Simulation summary

cubic scandium(III) oxide, vacancy-H pair (V_O–H_i), charge state +1
functional: r2SCAN meta-GGA
remark: such values missed their lab check, which had only other elements; the H fills the vacancy
initial-state Sc 2p core-level binding energy shift relative to the pristine crystal, averaged over 2 atoms at 2.2 Å from the defect center (lower value of 2 inequivalent site types at that distance): 0.29 eV
initial-state Sc 2p core-level binding energy shift relative to the pristine crystal, averaged over 2 atoms at 2.2 Å from the defect center (higher value of 2 inequivalent site types at that distance): 0.34 eV